Simulation summary

Sr10Cu5W4MoO30 in I4/m | r2SCAN shifted to the HSE06 gap | ordinary refractive index at 589 nm: 2.28 | refractive index along the c axis at 589 nm: 2.06